First-principles data

Compound, Case, Method, Remark, ¹⁷⁷Hf Fermi contact hyperfine interaction [MHz], ¹⁷⁷Hf anisotropic hyperfine parameter b (A∥ = a + 2b) [MHz]
m-HfO2, "Fe in an interstitial position (Fe_i), charge +2, spin 2, about Ci symmetry, nucleus: Hf with 7 O at 2.04 to 2.24 Å and 1 Fe at 2.54 Å, 2.54 Å from the atom with the most spin, mean of 2 alike", PBEsol on HSE06 geometries, hardly checked against measurements for such a metal; the isotropic part lacks core polarization, -3.55, -0.28